Computed values

According to r2SCAN+D3(BJ), monoclinic Bi$_5$SbS$_9$ [Cm] has a cell volume per atom of 25.9 Å³ per atom. At the PET-OMat-S (machine-learned potential) level, an indium dopant on a gallium site (InGa) in monoclinic La$_2$Ni$_2$Ga [C2/c] (on 1 of 6 sublattice sites) shows a substitutional energy of 0.33 eV. According to BEEF-vdW, the (1 0 0) tetragonal B$_2$NP surface [P$\bar{4}$m2] (4.3-Å-thick slab) has a surface energy γ of 1.76 J/m2. At the r2SCAN+rVV10 level, a bromine dopant on a sulfur site (BrS) (site 3 of 7) in triclinic TaW$_3$S$_7$Te [P1] (on 1 of 14 sublattice sites) shows an electronic DOS in a window of about ±0.4 eV centered on the Fermi energy of 0.189 states/eV per atom. According to MEAM (force field), cubic MoPd$_{12}$ [Im$\bar{3}$] has a K$_0$ of 178 GPa. According to PET-OMat-S (machine-learned potential), hexagonal ZrCrGe [P$\bar{6}$2m] has a second-order elastic constant C$_{44}$ of 111.4 GPa, a ν$_H$ of 0.280, a longitudinal acoustic velocity (polycrystalline average) of 5.737 km/s, an isotropic aggregate V$_S$ of 3.173 km/s and a θ$_D$ from the mean sound velocity of 412.9 K. At the r2SCAN+SOC level, neutral antisite gallium on the sulfur sublattice (GaS) in tetragonal BaCu$_2$GaS$_4$ [I$\bar{4}$2m] (supercell of 32 atoms) shows an electronic DOS in a window of about ±0.4 eV centered on the Fermi energy of 0.299 states/eV per atom. At the GGA-PBEsol level, the (1 0 0) monoclinic VMo$_4$ surface [C2/m] (18.9-Å-thick slab) shows a surface energy γ of 3.24 J/m2. According to r²SCAN, a vanadium dopant on a tungsten site in rhombohedral Hf$_2$Ta$_2$WC$_5$ [R$\bar{3}$m] (on 1 of 4 sublattice sites) has a substitutional energy of -1.53 eV. According to HISS, the (11$\bar{2}$0) rhombohedral Ga$_4$BP$_5$ surface [R3m] (5.6-Å-thick slab) has an ionization potential of 5.51 eV. According to vdW-DF2, a neutral silicon monovacancy (VSi) (site 4 of 4) in triclinic Sn$_2$Si$_4$C$_3$Ge$_3$ [P1] (vs. pure elements, 24 atoms/cell) (remark: doubtful: it includes the strain energy of another functional's geometry) has a defect formation enthalpy ΔH$_f$ of -1.54 eV. According to GGA-PBEsol, tetragonal Mn$_3$Fe$_3$Co$_2$Ni$_2$ [P4mm] (remark: doubtful) has an electronic DOS in a window of about ±0.4 eV centered on the Fermi energy of 1.341 states/eV per atom, a degree of spin polarisation around E$_F$ of 11.31 % and a largest local magnetic moment (spin contribution) of 2.222 μB. According to PET-MAD-S 1.6 (machine-learned potential), tetragonal CaZnGa$_3$ [I4mm] has a K$_0$ of 58 GPa. According to SCAN+rVV10, monoclinic Lu$_4$S$_5$O$_3$ [Cm] (remark: doubtful) has a conduction-band effective mass of 1.06 m0. According to r²SCAN, the (1 1 0) tetragonal MgScZr surface [I4mm] (11.3-Å-thick slab) has a surface energy γ of 1.41 J/m2. At the HSE level, the (0 0 1) perovskite InCrO$_3$ surface (7.7-Å-thick slab) (remark: not the ground state) shows an average nearest-neighbor distance ⟨d$_{NN}$⟩ of 1.977 Å, a film thickness t from the outermost nuclear positions of 6.800 Å and a separation of the closest pair of atoms of 1.882 Å.